Simulation summary

vdW-DF run on Pd6BBi2 (Fm-3m), (111) surface, 4.8 Å film (remark: doubtful: it includes the strain energy of another functional's geometry) finished: surface energy = 0.7 J/m²
r²SCAN run on rhombohedral ordered Mg0.25Cd0.75S0.5Se0.5 (11-20) (R3m), thickness t = 8.4 Å finished: surface energy = 0.4 J/m²
HSE03 run on orthorhombic ordered Sn0.5Ge0.5O2 (Pmmm) finished: calculated VBM–CBM gap = 2.6 eV
rVV10 run on tetragonal WFeO4Cl (P4/nmm), neutral chlorine interstitial (Cl_i), 28-atom cell, chemical potentials of the pure elements (remark: not the ground state) finished: formation energy = 1.4 eV
mBEEF run on orthorhombic GaCu2Ca2 (Immm) finished: calculated VBM–CBM gap = 0.0 eV
r²SCAN run on monoclinic Sb3Te2 (C2/m) finished: density of electronic states g(E) within roughly 0.4 eV on either side of the Fermi level = 0.399 states/eV per atom
r2SCAN+rVV10 run on wolframite-type TaScO4, nickel on the tantalum site (Ni_Ta), substitution level 1/4 finished: total magnetic moment per cell = 1 μ_B, largest local magnetic moment (spin contribution) = 0.351 μ_B
PBEsol run on tetragonal Al3NiPt2 (P-4m2), zinc on the platinum site (Zn_Pt), substitution level 1/8 finished: ΔE_sub = 2.1 eV
PBEsol run on hexagonal In3Ag2RhLa3 (P-62m) finished: average volume per atom = 24 Å³/atom
HSE06 run on tetragonal Pd9ZrHf2 (P4/mmm), neutral palladium-site vacancy (V_Pd) (site 4 of 4), 24-atom cell, chemical potentials of the pure elements (remark: doubtful: it includes the strain energy of another functional's geometry) finished: formation energy = 2.6 eV
HSE06+D3(BJ) run on hexagonal ordered In0.75Ga0.25Se (P-6m2), sulfur on the selenium site (S_Se) (site 1 of 4), substitution level 1/24 finished: calculated maximum gap around the Fermi energy = 1.219 eV, calculated energy gap between occupied and unoccupied states = 1.219 eV
r2SCAN+D3(BJ)-ATM+SOC run on tetragonal AgNbHf (100) (P4/nmm), thickness t = 8.5 Å finished: calculated VBM–CBM gap = 0.0 eV